Calculated properties

rev-vdW-DF2 predicts that Mo_6/α-Al2O3(0001) (clean surface) (lowest form found, unreacted with the surface) (remark: the same calculation in r2SCAN+rVV10 missed its lab check) has a −E_form per atom of the adsorbed cluster, relative to isolated adatoms (positive = stable) of 2.95 eV, a per-atom energy with the bulk metal as zero of 2.23 eV, an average energy per atom needed to remove all atoms of the cluster from the surface to vacuum as free atoms of 4.53 eV, a fragmentation energy, N → 4 + 2 atoms, both fragments adsorbed of 3.57 eV and a fragmentation energy, N → 3 + 3 atoms, both fragments adsorbed of 3.30 eV.
rev-vdW-DF2 predicts that Bi_3 on single-layer MoS2 (lowest form found, unreacted with the surface) (remark: the same calculation in r2SCAN+rVV10 missed its lab check) has a −E_form per atom of the adsorbed cluster, relative to isolated adatoms (positive = stable) of 1.60 eV, an energy to remove one atom from the cluster as an isolated adatom of 2.22 eV and an average energy per atom needed to remove all atoms of the cluster from the surface to vacuum as free atoms of 2.01 eV.
r²SCAN+rVV10 gives gold cluster (n = 6) on a bare monoclinic-phase HfO2(-111) substrate (lowest form found, unreacted with the surface) (remark: this method missed its lab check; rests on an intact structure that is metastable against reacting with the surface) a −E_form per atom of the adsorbed cluster, relative to isolated adatoms (positive = stable) of 1.27 eV, an energy to remove one atom from the cluster as an isolated adatom of 2.02 eV, a per-atom energy with the bulk metal as zero of 1.06 eV, an average energy per atom needed to remove all atoms of the cluster from the surface to vacuum as free atoms of 2.76 eV, a fragmentation energy, N → 4 + 2 atoms, both fragments adsorbed of 0.78 eV and a fragmentation energy, N → 3 + 3 atoms, both fragments adsorbed of 2.21 eV.
DFT-PBEsol gives a 4-atom iridium cluster on the bare (110) surface of rutile TiO2 (lowest form found, unreacted with the surface) (remark: the same calculation in r2SCAN+rVV10 missed its lab check; depends on the slab's thickness) a −E_form per atom of the adsorbed cluster, relative to isolated adatoms (positive = stable) of 2.27 eV, an energy to remove one atom from the cluster as an isolated adatom of 3.28 eV, a per-atom energy with the bulk metal as zero of 2.85 eV, an average energy per atom needed to remove all atoms of the cluster from the surface to vacuum as free atoms of 5.53 eV and a fragmentation energy, N → 2 + 2 atoms, both fragments adsorbed of 3.22 eV.
RPBE gives a Co cluster with 3 atoms on θ-TaN(0001), the next N sites being fully occupied by NH (lowest form found, unreacted with the surface) (remark: the same calculation in r2SCAN+rVV10 missed its lab check; an idealized termination) a −E_form per atom of the adsorbed cluster, relative to isolated adatoms (positive = stable) of 0.66 eV, a per-atom energy with the bulk metal as zero of 1.69 eV and an average energy per atom needed to remove all atoms of the cluster from the surface to vacuum as free atoms of 2.66 eV.
DFT-PBEsol gives a 4-atom Mo cluster on monolayer MoSe2 (lowest form found, unreacted with the surface) (remark: the same calculation in r2SCAN+rVV10 missed its lab check; rests on an intact structure that is metastable against reacting with the surface) a −E_form per atom of the adsorbed cluster, relative to isolated adatoms (positive = stable) of 2.68 eV, an energy to remove one atom from the cluster as an isolated adatom of 4.05 eV, a per-atom energy with the bulk metal as zero of 3.17 eV, an average energy per atom needed to remove all atoms of the cluster from the surface to vacuum as free atoms of 3.95 eV and a fragmentation energy, N → 2 + 2 atoms, both fragments adsorbed of 3.82 eV.
RPBE predicts that a 4-atom Mo cluster on TiN(111), with a full layer of O in the places of the next N (lowest form found, unreacted with the surface) (remark: the same calculation in r2SCAN+rVV10 missed its lab check; an idealized termination) has a −E_form per atom of the adsorbed cluster, relative to isolated adatoms (positive = stable) of 0.69 eV, an energy to remove one atom from the cluster as an isolated adatom of 1.20 eV, a per-atom energy with the bulk metal as zero of 2.45 eV, an average energy per atom needed to remove all atoms of the cluster from the surface to vacuum as free atoms of 3.20 eV and a fragmentation energy, N → 2 + 2 atoms, both fragments adsorbed of 2.24 eV.
RPBE predicts that 4-atom Ru nucleus on a Pt(111) substrate (lowest form found, unreacted with the surface) (remark: the same calculation in r2SCAN+rVV10 missed its lab check) has a −E_form per atom of the adsorbed cluster, relative to isolated adatoms (positive = stable) of 0.58 eV, an energy to remove one atom from the cluster as an isolated adatom of 1.04 eV, a per-atom energy with the bulk metal as zero of 1.33 eV, an average energy per atom needed to remove all atoms of the cluster from the surface to vacuum as free atoms of 4.65 eV and a fragmentation energy, N → 2 + 2 atoms, both fragments adsorbed of 1.32 eV.